Simulation summary

Formula; Space group; Method; Result
wurtzite MgS; P63mc; GGA-PBE; "elastic stiffness constant C33 80.77 GPa; elastic stiffness constant C44 18.79 GPa; Poisson's ratio νH in the Hill approximation 0.343; isotropic aggregate VP 6.347 km s⁻¹; aggregate shear-wave velocity VS 3.103 km s⁻¹; elastic Debye temperature θD 364.7 K"
tetragonal F4K2Pd; P4/mmm; GGA-PBEsol; "elastic stiffness constant C33 41.61 GPa; elastic stiffness constant C44 11.47 GPa; Poisson's ratio νH in the Hill approximation 0.268; isotropic aggregate VP 3.470 km s⁻¹; aggregate shear-wave velocity VS 1.955 km s⁻¹; elastic Debye temperature θD 246.7 K"
MgGeN2; R3m; GGA-PBEsol; "elastic stiffness constant C33 304.6 GPa; elastic stiffness constant C44 52.25 GPa; Poisson's ratio νH in the Hill approximation 0.285; isotropic aggregate VP 7.330 km s⁻¹; aggregate shear-wave velocity VS 4.021 km s⁻¹; elastic Debye temperature θD 583.5 K"
ScGaN2; R-3m; AM05; "elastic stiffness constant C33 420.6 GPa; elastic stiffness constant C44 89.93 GPa; Poisson's ratio νH in the Hill approximation 0.275; isotropic aggregate VP 7.972 km s⁻¹; aggregate shear-wave velocity VS 4.442 km s⁻¹; elastic Debye temperature θD 675.3 K"
YCu2GaO4; P-3m1; GGA-PBEsol; "elastic stiffness constant C33 363.8 GPa; elastic stiffness constant C44 17.92 GPa; Poisson's ratio νH in the Hill approximation 0.379; isotropic aggregate VP 5.710 km s⁻¹; aggregate shear-wave velocity VS 2.522 km s⁻¹; elastic Debye temperature θD 359.2 K"
tetragonal Cu2K3O2Rb3; P-4m2; AM05; "elastic stiffness constant C33 41.54 GPa; elastic stiffness constant C44 9.97 GPa"
tetragonal PtRuSi2Zr; I-4m2; GGA-PBE; "elastic stiffness constant C33 342.2 GPa; elastic stiffness constant C44 73.50 GPa; isotropically averaged Drude plasma energy 4.810 eV; basal-plane Drude plasma energy ħω_p 4.201 eV; Drude plasma frequency for light polarized along c 5.841 eV; direction-averaged ρλ 13.29 10⁻¹⁶ Ω m²"
hexagonal MoS4Ta; P-6m2; PBE+D3(BJ); "elastic stiffness constant C33 68.49 GPa; elastic stiffness constant C44 13.67 GPa"